DFT results

crystal, symmetry, functional, result
In11Sn, "P6/mmm, No. 191", r²SCAN, mean atoms-in-molecules (AIM) basin volume for In 26.3 Å^3; mean atoms-in-molecules (AIM) basin volume for Sn 29.6 Å^3
Mg3Al7Si4O22, Amm2, r²SCAN, mean atoms-in-molecules (AIM) basin volume for Mg 4.8 Å^3; mean atoms-in-molecules (AIM) basin volume for Al 3.3 Å^3; mean atoms-in-molecules (AIM) basin volume for Si 2.8 Å^3; mean atoms-in-molecules (AIM) basin volume for O 14.7 Å^3
YNi4Ga, Cmmm, r²SCAN, mean atoms-in-molecules (AIM) basin volume for Y 14.4 Å^3; mean atoms-in-molecules (AIM) basin volume for Ni 13.6 Å^3; mean atoms-in-molecules (AIM) basin volume for Ga 14.0 Å^3
Sr3Zn8, "Immm, No. 71", r²SCAN, mean atoms-in-molecules (AIM) basin volume for Sr 20.4 Å^3; mean atoms-in-molecules (AIM) basin volume for Zn 23.8 Å^3